DFT results

PBEsol predicts that Zn substituting for Ga in Ta5GaSi2 (Fmmm) (1 in 4) has a density of states within about 0.4 eV of the Fermi energy of 0.315 states/eV per atom.

HSE06+D3 gives a sheet of ScAgP2Se6 (P-31c) (thickness 1 layer) a cleavage energy of 0.2 J m⁻².

PBEsol predicts that a neutral Se vacancy (next to 3 In) in a sheet of InSe2 (24-atom supercell, In-rich conditions) (remark: doubtful) has a defect formation energy of 1.2 eV.

MN12-SX predicts that Pb substituting for Ni in HfNi2Si2 (I4/mmm) (25% Pb-doped) has a density of states within about 0.4 eV of the Fermi energy of 0.221 states/eV per atom.

GAM predicts that Sc5PBi2As2 (Imm2) has a density of states within about 0.4 eV of the Fermi energy of 0.251 states/eV per atom.

rMS-RPBEl gives a sheet of In2Ga4Te3Se3 (Cm) (2 monolayers) (remark: doubtful) a CBM depth below vacuum of 3.9 eV.

r2SCAN predicts that Ta substituting for Te in a sheet of TeSe2 (1 in 16) (remark: doubtful) has a ΔE_sub of -2.7 eV.

LDA gives a neutral Ca vacancy in CaCu2P2 (I4/mmm) (25 atoms per supercell, pure elements as reference) (remark: doubtful: it includes the strain energy of another functional's geometry) a defect formation energy of 2.6 eV.

r2SCAN predicts that MnV2Co4Ga (I4mm) has a crystallographic density D_x of 8.133 g/cm³, a nearest-neighbor distance averaged over all atoms of 2.459 Å, an average distance d_avg from Mn to the 8 nearest atoms of 2.476 Å and an average distance d_avg from V to the 8 nearest atoms of 2.484 Å.

r²SCAN+SOC predicts that La substituting for Ba in BaZn2 (Imma) (1 out of 8) (remark: doubtful: it includes the strain energy of another functional's geometry) has a ΔE_sub of -0.4 eV.

r2SCAN gives Ce substituting for Sr in Ruddlesden-Popper Sr2TiO4 (I4/mmm) (1 out of 10) a ΔE_sub of -0.6 eV.

r2SCAN gives a neutral Se vacancy (next to 4 Pb and 2 Sn) in PbSnSeTe (Pmm2) (cell size N_atoms = 32) an average outward breathing displacement of the defect's nearest neighbours of -0.106 Å and a largest displacement of a host atom of 0.557 Å.

r2SCAN gives a (010)-oriented Li3AlGa2O6 surface (Cm) (9.2 Å thick) a calculated minimum direct band gap of 2.481 eV.

mBEEF gives the (11-20) surface of AgAuAl2O4 (P-6m2) (5.8 Å film) a calculated minimum direct band gap of 0.833 eV.

r²SCAN+D3(BJ) gives NbRh4Al5 (P4/mmm) (remark: doubtful: it includes the strain energy of another functional's geometry) a formation energy from the elements of -1.0 eV/atom.

PBEsol gives CsLiTeCl6 (P312) a compression modulus of 14 GPa.

HSE06 predicts that Hg substituting for Ga (site 1 of 2) in ordered Ga0.5Al0.5Sb (P-4m2) (1 out of 6) has a calculated widest band gap in the vicinity of the Fermi level of 0.926 eV and a calculated energy gap between occupied and unoccupied states of 0.000 eV.

MACE-MPA-0 (machine-learned potential) predicts that the neutral Ag self-interstitial in Ag3CuIn8 (P422) (24 atoms per supercell, pure elements as reference) has a defect formation energy of 0.7 eV.

SCAN gives Bi substituting for Sn in SnSi2As4 (P-42m) (1 in 4) (remark: doubtful: it includes the strain energy of another functional's geometry) a ΔE_sub of 0.9 eV.

PET-OMat-S (machine-learned potential) predicts that MgCrAlO4 (Imma) (remark: doubtful: it relaxed to a cell whose proportions differ from the given one's by over 8%) has a cell volume per atom of 10 Å3/atom.

AM05 gives a (110)-oriented TaO surface (Pm-3m) (9.9 Å thick) a work function φ of 2.9 eV.

PBEsol predicts that a (110)-oriented AuCuSi surface (F-43m) (6.1 Å thick) has a surface energy σ of 1.1 J m⁻².

LDA predicts that a (110)-oriented Fe2Ir5Ni2 surface (C2/m) (10.6 Å thick) (remark: not the ground state) has a total magnetic moment per atom of 0.6 μB per atom.

r2SCAN gives MgSc2Ge2 (P4/mbm) a density of states within about 0.4 eV of the Fermi energy of 0.324 states/eV per atom.